Calculated properties

formula; space group; system; functional; result
As₂Pb₂Te₅; P3̄m1; -; DFT-HSE06; calculated band gap 0.7 eV
O₄S₃Y₄; Amm2; -; DFT-r2SCAN; "ρ 4.61 g/cm³; decomposition energy (negative if stable) 27 meV atom⁻¹; crystal binding energy relative to isolated atoms 6.51 eV/atom"
Na₄O₅Te; P1̄; -; DD-RSH-CAM with spin-orbit coupling; calculated band gap 6.5 eV
half-Heusler BiLaPd; -; (100) facet; r2SCAN+rVV10; ionization potential 3.6 eV
Ge₅Ni₃Sc₂; Cmc2₁; -; DFT-r2SCAN; heat of formation -0.5 eV/atom
BCuHg₂S₄; I4̄; -; r2SCAN+rVV10; "shear elastic modulus 29 GPa; tensile modulus 78 GPa"
ordered Mg₀.₂₅Zn₀.₇₅Te; I4̄2m; (102) facet; the study of adsorption in HSE06 (starting from r2SCAN+rVV10's structures); "E_ads(O) from HSE06 1.60 eV; E_ads(S) from HSE06 0.46 eV; HSE06 adsorption energy of O relative to that of S 1.13 eV"
BeCuGaSe₃; Cm; -; HSE06+D3; "calculated lowest direct bandgap 1.98 eV; calculated electronic band gap E_g with SOC included 1.96 eV; ρ 5.39 g/cm³; decomposition energy (negative if stable) 25 meV atom⁻¹"